Computed values

Crystal, Space group, Theory, Result
BaAg₁₀In₂, Fmmm, DFT-r2SCAN, minimum Ag–Ag interatomic distance 2.80 angstrom; minimum In–In interatomic distance 2.82 angstrom; nearest-neighbour Ba–Ag distance 3.47 angstrom
CaMgPd₅P₂, P4/mmm, DFT-r2SCAN, (ρλ)_max (worst transport axis) 29.8 ×10⁻¹⁶ Ω m²
MgH2, Pbca, DFT-r2SCAN, energy separation between the two highest valence bands 0.00 eV
CsRbBeBr₄, P2₁/m, r²SCAN+rVV10, hole effective mass along b 0.64 m_0; hole effective mass mh* at 2° from [100] 11 m_0; valence-band hole effective mass at an angle of 2° to the reciprocal axis c* 47 m_0
Mg₈PdSi₂, C2/m, DFT-r2SCAN, volume per atom 19.5 Å3/atom
Cs₁₂O₃Cl₅, P-62m, r²SCAN+rVV10, density of electronic states at εF 0.098 per eV per atom
La2Mg6Si3, P-62m, DFT-r2SCAN, principal EFG component Vzz at the La site -5.42 ×10²¹ V/m²; ηQ(La) 0.00; La NQCC (absolute value) 27.0 MHz; highest ν_NQR(La) 5.78 MHz; principal EFG component Vzz at the Si site -0.88 ×10²¹ V/m²; ηQ(Si) 0.13
TiNiRhGa, F-43m, DFT-r2SCAN, percentage of solar radiation absorbed by an opaque slab 48 %; daylight transmittance of a 10 nm film 25 %; mean interband ε″ (800–2500 nm) 44
LaNb₂Ru₂, I4/mmm, DFT-r2SCAN, "real part of the dielectric function at 633 nm 5.6; optical dielectric constant (imaginary part, 633 nm) 24"
α-Cs₂MoO₄, Pnma, DFT-r2SCAN, average net Bader charge per Cs atom 0.89 e; average net Bader charge per Mo atom 2.63 e; average net Bader charge per O atom -1.10 e
Au₂ZnSb, R-3m, DFT-r2SCAN, average net Bader charge per Au atom -0.57 e; average net Bader charge per Zn atom 0.57 e; average net Bader charge per Sb atom 0.57 e
trigonal Te, -, r²SCAN+rVV10, mean Bader basin volume V_Bader of Te 34.2 Å³
Tl(IO3)3, R-3, r²SCAN+rVV10, effective mass of holes in the a–b plane 6.4 m_0; c-axis hole effective mass 3.8 m_0
Mg₂CoWO₆, P2₁/c, r²SCAN+U, modulus of elasticity in shear 75.9 GPa; elastic modulus (E) 196 GPa; negative ratio of transverse to axial strain 0.29; theoretical density 6.23 g/cm^3; inverse volume compressibility 152 GPa; universal anisotropy 0.27
Cs₂RbCoCl₆, Fm-3m, r²SCAN+U+rVV10, principal EFG component Vzz at the Cs site 0.00 ×10²¹ V/m²; principal EFG component Vzz at the Rb site 0.00 ×10²¹ V/m²; principal EFG component Vzz at the Co site 0.00 ×10²¹ V/m²; principal EFG component Vzz at the Cl site 16.9 ×10²¹ V/m²; ηQ(Cl) 0.00; Cl NQCC (absolute value) 33.3 MHz
NiScF₆, R-3, DFT-HSE06, magnitude of the largest Ni magnetic moment within atomic spheres 2.33 μ_B
Ba₄Ir₆O₁₉, I23, DFT-r2SCAN, compression modulus 121 GPa
LuAuS2, P63/mmc, r²SCAN+rVV10, CBM effective mass 0.54 m_0
Mn5ON4, Immm, DFT-r2SCAN, plasma frequency ωp 4.25 eV; rms electron group velocity at EF 4.56 ×10⁵ m/s; resistivity–mean free path product (ρλ) 13.0 ×10⁻¹⁶ Ω m²; lowest Drude plasma frequency 3.31 eV; highest plasma frequency ωp in any direction 5.53 eV; ρλ along the most favorable axis 8.19 ×10⁻¹⁶ Ω m²
HfZr₂NiCu₂Al₃, Amm2, DFT-r2SCAN, 5d orbital population per Hf atom (occupied states) 3.1; band center ε_5d − EF of occupied Hf states -2.14 eV; 4d orbital population per Zr atom (occupied states) 3.1; band center ε_4d − EF of occupied Zr states -1.96 eV; 3d orbital population per Ni atom (occupied states) 8.8; band center ε_3d − EF of occupied Ni states -2.42 eV
Pd6Zn2B, Fm-3m, DFT-r2SCAN, wavelength of the dip in reflectivity 720 nm; reflectivity at the bottom of the spectral dip 65 %
Ag₄RhF₇, C2/m, DFT-r2SCAN, r2SCAN Eg w/o SOC 0.53 eV
CuPuF6, P-1, r²SCAN+U, 2p orbital population per F atom (occupied states) 5.5; band center ε_2p − E_VBM of occupied F states -4.05 eV
Tl₂Zn₃RuF₁₂, R-3m, DFT-r2SCAN, energy offset ΔE to the next same-spin valence band 0.68 eV; energy separation between the spin-up and spin-down valence-band maxima 0.71 eV